gas-phase negative ion formation via e⁻ + RuH(CO)4 → Ru(CO)4⁻ + H
functional: ωB97M-V//ωB97X-D3(BJ)
remark: not checked against measurements; far from the other functionals
thermochemical onset at 0 K: 0.73 eV

gas-phase dissociative electron attachment e⁻ + Al(NEt2)3 → Al(NEt2)2 + NEt2⁻
functional: r2SCAN-D4//ωB97X-D3(BJ)
remark: not checked against measurements
thermochemical onset at 0 K: 3.01 eV

gas-phase ion-pair formation e⁻ + SiH2(NMe3) → SiH(NMe3)⁺ + H⁻ + e⁻
functional: r2SCAN-D4//ωB97X-D3(BJ)
remark: not checked against measurements
thermochemical onset at 0 K: 8.65 eV

gas-phase dissociative electron attachment e⁻ + TiCl2(NEt2) → TiCl(NEt2) + Cl⁻
functional: B2GP-PLYP-D3(BJ)//ωB97X-D3(BJ)
remark: not checked against measurements
thermochemical onset at 0 K: 1.37 eV

electron-induced dipolar dissociation of gaseous SnCl2(OH)2 into Cl⁻ and SnCl(OH)2⁺
functional: B2GP-PLYP-D3(BJ)//ωB97X-D3(BJ)
remark: not checked against measurements
thermochemical onset at 0 K: 8.37 eV

dissociative electron ionisation of isolated SnH3(NCO) (products: SnH3, NCO⁺, 2 e⁻)
functional: B2GP-PLYP-D3(BJ)//ωB97X-D3(BJ)
remark: not checked against measurements
thermochemical onset at 0 K: 15.73 eV

Cl⁺ fragment ion production via e⁻ + CFClI → CFI + Cl⁺ + 2e⁻ in the gas phase
functional: B2GP-PLYP-D3(BJ)//ωB97X-D3(BJ)
remark: not checked against measurements
thermochemical onset at 0 K: 15.64 eV

gas-phase ion-pair formation e⁻ + Si(NH2)(OMe)3 → Si(NH2)(OMe)2⁺ + OCH3⁻ + e⁻
functional: B2GP-PLYP-D3(BJ)//ωB97X-D3(BJ)
remark: not checked against measurements
thermochemical onset at 0 K: 9.51 eV

the gas-phase dissociative electron attachment e⁻ + Zn(CH2Ph)Cl → ZnCl⁻ + CH2Ph
functional: ωB97M-V//ωB97X-D3(BJ)
remark: not checked against measurements
thermochemical onset at 0 K: 0.48 eV

gas-phase ion-pair formation e⁻ + MoMeCl2 → MoMeCl⁺ + Cl⁻ + e⁻
functional: B2GP-PLYP-D3(BJ)//ωB97X-D3(BJ)
remark: not checked against measurements
thermochemical onset at 0 K: 8.61 eV

reaction Te(NCO)2(g) + e⁻ → Te(NCO)⁺(g) + NCO(g) + 2e⁻
functional: ωB97M-V//ωB97X-D3(BJ)
remark: not checked against measurements
thermochemical onset at 0 K: 11.20 eV

gas-phase dissociative electron attachment e⁻ + BMe(NEt2) → BMe + NEt2⁻
functional: B2GP-PLYP-D3(BJ)//ωB97X-D3(BJ)
remark: not checked against measurements
thermochemical onset at 0 K: 3.52 eV

the gas-phase dissociative ionization e⁻ + MoH(CO)5 → Mo(CO)5⁺ + H + 2 e⁻
functional: r2SCAN-D4//ωB97X-D3(BJ)
remark: not checked against measurements
thermochemical onset at 0 K: 9.99 eV

Cl⁺ fragment ion production via e⁻ + ZrFCl2 → ZrFCl + Cl⁺ + 2e⁻ in the gas phase
functional: ωB97M-V//ωB97X-D3(BJ)
remark: not checked against measurements
thermochemical onset at 0 K: 18.34 eV

gas-phase dissociative ionization e⁻ + MgCl(NMe2) → Mg(NMe2) + Cl⁺ + 2 e⁻
functional: ωB97M-V//ωB97X-D3(BJ)
remark: not checked against measurements
thermochemical onset at 0 K: 17.89 eV

the gas-phase dissociative ionization e⁻ + BCl2(NSi2H6) → BCl(NSi2H6)⁺ + Cl + 2 e⁻
functional: B2GP-PLYP-D3(BJ)//ωB97X-D3(BJ)
remark: not checked against measurements
thermochemical onset at 0 K: 11.18 eV

formation of the Cr(O)H2⁺/O⁻ ion pair (cation rearranged) in electron collisions with free CrO2H2 molecules
functional: r2SCAN-D4//ωB97X-D3(BJ)
remark: not checked against measurements; the double hybrid and the other functionals disagree
thermochemical onset at 0 K: 12.31 eV

the gas-phase dissociative ionization e⁻ + SiCl2(NMe3) → SiCl(NMe3)⁺ + Cl + 2 e⁻
functional: CCSD(T)//ωB97X-D3(BJ)
remark: not checked against measurements
thermochemical onset at 0 K: 10.23 eV

the gas-phase dissociative ionization e⁻ + GeF2Br → GeF2⁺ + Br + 2 e⁻
functional: CCSD(T)//ωB97X-D3(BJ)
remark: not checked against measurements
thermochemical onset at 0 K: 12.60 eV

electron-induced dipolar dissociation of gaseous SiCl2(OSiH3) into Cl⁻ and SiCl(OSiH3)⁺
functional: r2SCAN-D4//ωB97X-D3(BJ)
remark: not checked against measurements
thermochemical onset at 0 K: 8.34 eV

the gas-phase dissociative ionization e⁻ + IMe → C5H7N2⁺ (SMILES [CH2]n1[c-][n+](C)cc1) + H + 2 e⁻, parent molecule: 1,3-dimethylimidazol-2-ylidene
functional: PBE0-D3(BJ)//ωB97X-D3(BJ)
thermochemical onset at 0 K: 10.80 eV

reaction GeCl2(OH)2(g) + e⁻ → GeCl2(OH)⁺(g) + OH(g) + 2e⁻
functional: ωB97M-V//ωB97X-D3(BJ)
remark: not checked against measurements
thermochemical onset at 0 K: 12.45 eV

dissociative electron attachment to gas-phase SnCl(OH) producing SnCl⁻ and OH
functional: r2SCAN-D4//ωB97X-D3(BJ)
remark: not checked against measurements
thermochemical onset at 0 K: 2.51 eV

gas-phase dissociative ionization e⁻ + Nb(NtBu)Cl → NbCl⁺ + NtBu + 2 e⁻
functional: PBE0-D3(BJ)//ωB97X-D3(BJ)
remark: not checked against measurements
thermochemical onset at 0 K: 12.53 eV